regular near-interface Si-Si bond in SiO2/Si(001) after Cl addition (model 3), distance from interface 1 into the Si: 1.6 Å | r²SCAN (remark: one site in one model; the passivant doesn't stay bonded at the defect; the defect moves or rebonds away from this site; its depth differs with its charge; the same calculation in HSE06 missed its lab check) | ε(0/-1) − E_VBM, Si: 0.47 eV